DFT results

Compound, System, Functional, Remark, Result
Ga-Zn-O in the amorphous phase (Ga:Zn at. ratio 5:1), "O atom (bonded to 3 Ga; 3.73 Å from the defect) at interstitial H (charge -1; as a hydroxyl; nearest metals Ga at 2.3 Å, Ga at 2.5 Å, Ga at 2.6 Å, Zn at 2.7 Å and Ga at 2.9 Å)", LAK on r2SCAN geometries, such values missed their lab check; a learned potential made the glass; metals trap two of the electrons, ¹⁷O quadrupole coupling constant (C_Q) 5.17 MHz
Ga-Zn-O in the amorphous phase (Ga:Zn at. ratio 1:1), "O atom (bonded to 2 Ga and 1 Zn; 3.46 Å from the defect) at interstitial H (charge -1; as H on metal; nearest metals Zn at 1.7 Å, Zn at 1.7 Å, Ga at 3.1 Å, Ga at 3.2 Å and Ga at 3.4 Å)", DFT (r2SCAN), "such values missed their lab check; a learned potential made the glass; usually not the lowest form at this charge; the sign means little, as η is near 1", ¹⁷O quadrupole coupling constant (C_Q) 4.44 MHz; EFG tensor asymmetry 0.98
In-Zn-O in the amorphous phase (In:Zn at. ratio 1:5), "O atom (bonded to 4 Zn; 2.92 Å from the defect) at an O vacancy holding one H (charge -1; as H on metal; the missing O was bonded to 1 In and 3 Zn; nearest metals Zn at 1.8 Å, Zn at 2.0 Å, Zn at 2.2 Å, In at 2.7 Å and Zn at 3.0 Å)", DFT (r2SCAN), "such values missed their lab check; a learned potential made the glass; it may ionize in a larger cell; metals trap two of the electrons, and in HSE06 such forms are almost never as stable as charge +1; includes a lasting rearrangement of the glass", ¹⁷O quadrupole coupling constant (C_Q) 2.67 MHz; EFG tensor asymmetry 0.26
Ga-Zn-O in the amorphous phase (Ga:Zn at. ratio 2:1), "O atom (bonded to 3 Ga; 3.10 Å from the defect) at an O vacancy (charge +2; the missing O was bonded to 2 Ga and 2 Zn; nearest metals Ga at 2.1 Å, Ga at 2.3 Å, Zn at 2.4 Å, Zn at 2.7 Å and Ga at 3.6 Å)", HSE06 on r2SCAN geometries, "such values missed their lab check; a learned potential made the glass; the sign means little, as η is near 1", ¹⁷O quadrupole coupling constant (C_Q) 4.15 MHz
In-Ga-O in the amorphous phase (In:Ga at. ratio 1:1), "O atom (bonded to 3 In and 1 Ga at 2.08 to 2.25 Å), defect-free quenched configuration #6", DFT (r2SCAN), "such values missed their lab check; a learned potential made the glass; the sign means little, as η is near 1", ¹⁷O quadrupole coupling constant (C_Q) -1.57 MHz; EFG tensor asymmetry 0.96
Ga-Zn-O in the amorphous phase (Ga:Zn at. ratio 1:2), "O atom (bonded to 1 Ga and 3 Zn; 3.82 Å from the defect) at an O vacancy holding one H (charge -1; as H on metal; the missing O was bonded to 2 Ga and 1 Zn; nearest metals Zn at 1.8 Å, Ga at 1.9 Å, Ga at 2.1 Å, Zn at 2.7 Å and Ga at 3.4 Å)", DFT (r2SCAN), "such values missed their lab check; a learned potential made the glass; metals trap two of the electrons, and in HSE06 such forms are almost never as stable as charge +1", ¹⁷O quadrupole coupling constant (C_Q) 2.33 MHz; EFG tensor asymmetry 0.45
amorphous In-Ga oxide (In:Ga = 1:5), "O atom (bonded to 3 Ga; 3.67 Å from the defect) at interstitial H (charge -1; as a hydroxyl; nearest metals Ga at 2.6 Å, In at 2.7 Å, Ga at 2.8 Å, Ga at 2.9 Å and Ga at 3.2 Å)", HSE06 on r2SCAN geometries, "such values missed their lab check; a learned potential made the glass; metals trap two of the electrons, and in HSE06 such forms are almost never as stable as charge +1; includes a lasting rearrangement of the glass", ¹⁷O quadrupole coupling constant (C_Q) 4.42 MHz
amorphous In-Ga-Zn-O (In:Ga:Zn = 1:2:1), "O atom (bonded to 2 In and 2 Zn; 3.68 Å from the defect) at an O vacancy holding one H (charge +1; as H on metal; the missing O was bonded to 1 In, 1 Ga and 1 Zn; nearest metals Ga at 1.8 Å, Zn at 2.3 Å, In at 2.6 Å, Ga at 3.2 Å and Zn at 3.3 Å)", DFT (r2SCAN), such values missed their lab check; a learned potential made the glass, ¹⁷O quadrupole coupling constant (C_Q) 1.01 MHz; EFG tensor asymmetry 0.89
amorphous In-Ga-Zn-O (In:Ga:Zn = 3:2:1), "O atom (of a hydroxyl; neighbours Ga at 1.93 Å (which has 5 O), In at 2.23 Å (6 O); H at 0.987 Å; 0.99 Å from the defect) at interstitial H (charge +1; as a hydroxyl; nearest metals Ga at 2.4 Å, In at 2.6 Å, Ga at 2.7 Å, Ga at 3.1 Å and Ga at 3.2 Å)", DFT (r2SCAN), such values missed their lab check; a learned potential made the glass; includes a lasting rearrangement of the glass, ¹⁷O quadrupole coupling constant (C_Q) 6.13 MHz; EFG tensor asymmetry 0.59
amorphous In-Ga-Zn-O (In:Ga:Zn = 1:3:6), "O atom (bonded to 2 Ga and 1 Zn; 2.55 Å from the defect) at an O vacancy (charge 0; the missing O was bonded to 1 Ga and 2 Zn; nearest metals Zn at 1.3 Å, Ga at 1.6 Å, Ga at 2.8 Å, Zn at 2.9 Å and Zn at 3.4 Å)", DFT (r2SCAN), such values missed their lab check; a learned potential made the glass, ¹⁷O quadrupole coupling constant (C_Q) 4.82 MHz; EFG tensor asymmetry 0.14
amorphous In-Ga-Zn-O (In:Ga:Zn = 4:1:1), "O atom (bonded to 1 In, 1 Ga and 1 Zn; 3.16 Å from the defect) at an O vacancy (charge 0; the missing O was bonded to 2 In and 1 Ga; nearest metals In at 1.3 Å, In at 1.9 Å, Ga at 2.6 Å, Zn at 3.1 Å and In at 3.9 Å)", LAK on r2SCAN geometries, such values missed their lab check; a learned potential made the glass, ¹⁷O quadrupole coupling constant (C_Q) 4.40 MHz
amorphous In-Ga-Zn-O (In:Ga:Zn = 2:1:3), "O atom (neighbours Zn at 1.88 Å (which has 4 O), Zn at 1.91 Å (4 O), Zn at 1.93 Å (4 O); 2.98 Å from the defect) at an O vacancy (charge 0; the missing O was bonded to 2 In, 1 Ga and 1 Zn; nearest metals In at 2.3 Å, In at 2.4 Å, Zn at 2.5 Å, Ga at 3.0 Å and Zn at 3.2 Å)", HSE06 on r2SCAN geometries, such values missed their lab check; a learned potential made the glass, ¹⁷O quadrupole coupling constant (C_Q) 5.84 MHz; EFG tensor asymmetry 0.24
amorphous In-Ga-Zn-O (In:Ga:Zn = 2:3:1), "O atom (bonded to 2 In and 1 Ga; 3.26 Å from the defect) at an O vacancy (charge 0; the missing O was bonded to 3 In and 1 Ga; nearest metals In at 1.7 Å, In at 2.3 Å, Ga at 2.5 Å, Ga at 2.8 Å and In at 2.8 Å)", HSE06 on r2SCAN geometries, such values missed their lab check; a learned potential made the glass, ¹⁷O quadrupole coupling constant (C_Q) 5.32 MHz
In-Ga-O in the amorphous phase (In:Ga at. ratio 1:2), "O atom (bonded to 2 Ga; 3.56 Å from the defect) at an O vacancy (charge 0; the missing O was bonded to 2 In and 1 Ga; nearest metals Ga at 1.5 Å, In at 1.8 Å, In at 2.3 Å, Ga at 3.4 Å and Ga at 3.4 Å)", LAK on r2SCAN geometries, "such values missed their lab check; a learned potential made the glass; the sign means little, as η is near 1", ¹⁷O quadrupole coupling constant (C_Q) -4.84 MHz
amorphous InGaZnO4 (cooled at 3 K/ps), "O atom (bonded to 1 In, 1 Ga and 1 Zn; 3.52 Å from the defect) at an O vacancy with one H 2.3 Å away (charge -1; as H on metal; the missing O was bonded to 2 In and 1 Ga; the metals nearest to the vacant site are Ga at 1.4 Å, In at 1.8 Å, In at 2.2 Å, Ga at 3.3 Å and Zn at 3.5 Å)", LAK on r2SCAN geometries, "such values missed their lab check; a learned potential made the glass; metals trap two of the electrons, and in HSE06 such forms are almost never as stable as charge +1", ¹⁷O quadrupole coupling constant (C_Q) 3.58 MHz
amorphous In-Ga-Zn-O (In:Ga:Zn = 1:4:1), "O atom (bonded to 2 In and 1 Ga; 3.94 Å from the defect) at an O vacancy holding two H (charge 0; as two H on metals; the missing O was bonded to 1 In, 1 Ga and 1 Zn; nearest metals Zn at 2.1 Å, Ga at 2.2 Å, In at 2.6 Å, Ga at 2.8 Å and Zn at 3.1 Å)", LAK on r2SCAN geometries, such values missed their lab check; a learned potential made the glass, ¹⁷O quadrupole coupling constant (C_Q) 5.08 MHz
In-Ga-O in the amorphous phase (In:Ga at. ratio 3:1), "O atom (bonded to 4 In; 3.79 Å from the defect) at an O vacancy (charge +2; the missing O was bonded to 3 In; nearest metals In at 2.4 Å, In at 2.6 Å, In at 2.8 Å, In at 2.8 Å and Ga at 2.9 Å)", LAK on r2SCAN geometries, such values missed their lab check; a learned potential made the glass, ¹⁷O quadrupole coupling constant (C_Q) 2.82 MHz
In-Zn-O in the amorphous phase (In:Zn at. ratio 1:2), "O atom (bonded to 2 In and 2 Zn; 2.70 Å from the defect) at interstitial H (charge -1; as H on metal; nearest metals In at 1.9 Å, In at 2.0 Å, Zn at 2.8 Å, In at 2.9 Å and Zn at 3.1 Å)", LAK on r2SCAN geometries, such values missed their lab check; a learned potential made the glass; usually not the lowest form at this charge, ¹⁷O quadrupole coupling constant (C_Q) -2.25 MHz
In-Ga-O in the amorphous phase (In:Ga at. ratio 2:1), "O atom (bonded to 2 In and 1 Ga; 2.93 Å from the defect) at an O vacancy holding one H (charge -1; as H on metal; the missing O was bonded to 2 In and 2 Ga; nearest metals In at 1.9 Å, Ga at 1.9 Å, Ga at 2.1 Å, In at 2.6 Å and Ga at 3.5 Å)", DFT (r2SCAN), "such values missed their lab check; a learned potential made the glass; metals trap two of the electrons, and in HSE06 such forms are almost never as stable as charge +1", ¹⁷O quadrupole coupling constant (C_Q) 4.72 MHz; EFG tensor asymmetry 0.18
amorphous Ga-Zn oxide (Ga:Zn = 1:5), "O atom (bonded to 1 Ga and 3 Zn; 2.51 Å from the defect) at interstitial H (charge -1; as H on metal; nearest metals Zn at 1.6 Å, Zn at 1.8 Å, Zn at 3.0 Å, Zn at 3.0 Å and Zn at 3.2 Å)", HSE06 on r2SCAN geometries, "such values missed their lab check; a learned potential made the glass; usually not the lowest form at this charge; the sign means little, as η is near 1", ¹⁷O quadrupole coupling constant (C_Q) -1.97 MHz
Ga₂O₃ with an amorphous structure, "O atom (bonded to 3 Ga at 1.82 to 2.00 Å) (the 3rd highest in coupling of 3 such), defect-free quenched configuration #8", DFT (r2SCAN), such values missed their lab check; a learned potential made the glass, ¹⁷O quadrupole coupling constant (C_Q) 4.68 MHz; EFG tensor asymmetry 0.56
amorphous In-Ga-Zn-O (In:Ga:Zn = 3:1:1), "O atom (neighbours Ga at 1.90 Å (which has 4 O), In at 2.15 Å (5 O), In at 2.32 Å (6 O), In at 2.32 Å (6 O); 2.04 Å from the defect) at an O vacancy (charge +2; the missing O was bonded to 2 In and 1 Ga; nearest metals Ga at 1.8 Å, In at 2.0 Å, In at 2.5 Å, In at 3.4 Å and Zn at 3.5 Å)", LAK on r2SCAN geometries, such values missed their lab check; a learned potential made the glass; includes a lasting rearrangement of the glass, ¹⁷O quadrupole coupling constant (C_Q) -2.66 MHz; EFG tensor asymmetry 0.36
In-Zn-O in the amorphous phase (In:Zn at. ratio 5:1), "O atom (bonded to 2 In and 2 Zn; 3.68 Å from the defect) at interstitial H (charge +1; as a hydroxyl; nearest metals Zn at 2.5 Å, Zn at 2.5 Å, In at 2.7 Å, In at 2.7 Å and In at 2.8 Å)", HSE06 on r2SCAN geometries, such values missed their lab check; a learned potential made the glass, ¹⁷O quadrupole coupling constant (C_Q) 1.24 MHz
In₂O₃ with an amorphous structure, "O atom (bonded to 4 In; 3.32 Å from the defect) at interstitial H (charge -1; as a hydroxyl; nearest metals In at 2.5 Å, In at 2.6 Å, In at 2.8 Å, In at 2.8 Å and In at 3.0 Å)", DFT (r2SCAN), "such values missed their lab check; a learned potential made the glass; it may ionize in a larger cell; metals trap two of the electrons, and in HSE06 such forms are almost never as stable as charge +1; includes a lasting rearrangement of the glass", ¹⁷O quadrupole coupling constant (C_Q) -1.83 MHz; EFG tensor asymmetry 0.71
In-Zn-O in the amorphous phase (In:Zn at. ratio 2:1), "O atom (bonded to 4 In at 2.06 to 2.30 Å), defect-free quenched configuration #7", HSE06 on r2SCAN geometries, such values missed their lab check; a learned potential made the glass, ¹⁷O quadrupole coupling constant (C_Q) 1.88 MHz
In-Zn-O in the amorphous phase (In:Zn at. ratio 1:3), "O atom (bonded to 1 In and 3 Zn; 2.91 Å from the defect) (the lower in coupling of 2 such) at an O vacancy holding two H (charge 0; as two H on metals; the missing O was bonded to 4 Zn; nearest metals Zn at 1.7 Å, Zn at 2.0 Å, Zn at 2.5 Å, Zn at 3.1 Å and Zn at 3.4 Å)", DFT (r2SCAN), such values missed their lab check; a learned potential made the glass; includes a lasting rearrangement of the glass, ¹⁷O quadrupole coupling constant (C_Q) 1.12 MHz; EFG tensor asymmetry 0.48
amorphous In-Ga-Zn oxide (In:Ga:Zn = 10:1:1), "O atom (bonded to 4 In; 3.43 Å from the defect) at an O vacancy (charge +2; the missing O was bonded to 3 In; nearest metals In at 1.8 Å, In at 2.4 Å, In at 2.5 Å, In at 3.2 Å and In at 3.3 Å)", HSE06 on r2SCAN geometries, such values missed their lab check; a learned potential made the glass, ¹⁷O quadrupole coupling constant (C_Q) -2.25 MHz